First-principles data

hexagonal SbTaP2I2 in P-6m2, No. 187, at p = 0.5 GPa
functional: DFT-PBEsol
mean density of states in a window of roughly ±0.2 eV centred on EF: 0.435 states/eV per atom

cubic LaFeO3 in Pm-3m, No. 221, at p = 3 GPa
functional: DFT-PBEsol
mean density of states in a window of roughly ±0.2 eV centred on EF: 0.455 states/eV per atom
spin polarisation in the vicinity of the Fermi level: -62.88 %
largest on-site spin moment: 2.280 Bohr magnetons
measured: LaFeO3 (Pnma) at ambient pressure: ordered moment 4.6 μB (for Fe)

tetragonal Cd2PbP2 in P-4m2, No. 115
functional: DFT-PBE
mean density of states in a window of roughly ±0.2 eV centred on EF: 0.444 states/eV per atom
polycrystalline shear modulus in the Voigt-Reuss-Hill approximation: 12.42 GPa
VRH-averaged elastic modulus E: 34.67 GPa
elastic constant C11: 80.55 GPa
elastic constant C12: 32.73 GPa
elastic constant C13: 44.47 GPa

bcc Ta
functional: DFT-r2SCAN
mean density of states in a window of roughly ±0.2 eV centred on EF: 1.251 states/eV per atom
⟨vF⟩: 6.190 10⁵ m/s

cubic PbGe in F-43m, No. 216
functional: TPSS
mean density of states in a window of roughly ±0.2 eV centred on EF: 0.182 states/eV per atom
⟨vF⟩: 8.158 10⁵ m/s

HfNiGe5 in P4/mmm
functional: DFT-PBE
mean density of states in a window of roughly ±0.2 eV centred on EF: 0.582 states/eV per atom

cubic Nb3Sb in Pm-3n, No. 223, +2% [110] uniaxial strain, lateral dimensions fixed
functional: RPBE
remark: doubtful
mean density of states in a window of roughly ±0.2 eV centred on EF: 0.487 states/eV per atom

orthorhombic Co4HfTiGe4 in Cmmm, No. 65
functional: DFT-r2SCAN
mean density of states in a window of roughly ±0.2 eV centred on EF: 0.571 states/eV per atom

NiLiSe2S2 in P2/m, on the lattice of NiCuSe2S2
functional: DFT-PBE
mean density of states in a window of roughly ±0.2 eV centred on EF: 0.549 states/eV per atom

VMoO5, nanosheet, +2% in-plane uniaxial strain perpendicular to the shortest lattice vector, other dimensions fixed
functional: DFT-PBEsol
mean density of states in a window of roughly ±0.2 eV centred on EF: 0.219 states/eV per atom
spin polarisation in the vicinity of the Fermi level: 26.19 %
strain energy per atom: 2.106 meV atom⁻¹
2D uniaxial stress σ (positive in tension): 1.226 N/m

tetragonal ordered MnSe0.25Te0.75 in P4mm, No. 99
functional: LAK
remark: not the ground state
mean density of states in a window of roughly ±0.2 eV centred on EF: 0.936 states/eV per atom
spin polarisation in the vicinity of the Fermi level: -38.25 %
largest on-site spin moment: 2.827 Bohr magnetons

rhombohedral WTeS6 in R-3, No. 148
functional: DFT-PBE
mean density of states in a window of roughly ±0.2 eV centred on EF: 0.502 states/eV per atom

W2PtSi5 in P4/mmm
functional: DFT-PBEsol
mean density of states in a window of roughly ±0.2 eV centred on EF: 0.705 states/eV per atom

tetragonal WRuN in P4/nmm, No. 129, +2.4% [100] uniaxial strain
functional: r2SCAN+SOC
mean density of states in a window of roughly ±0.2 eV centred on EF: 0.676 states/eV per atom
uniaxial stress σ (positive in tension): 10.93 GPa

Ni3Zn3GaSb in Amm2
functional: DFT-r2SCAN
mean density of states in a window of roughly ±0.2 eV centred on EF: 0.391 states/eV per atom

orthorhombic VNbO4 in Cmmm, No. 65, (001)-plane biaxial strain: +3.6%
functional: DFT-r2SCAN
mean density of states in a window of roughly ±0.2 eV centred on EF: 0.375 states/eV per atom
spin polarisation in the vicinity of the Fermi level: 73.78 %
largest on-site spin moment: 1.549 Bohr magnetons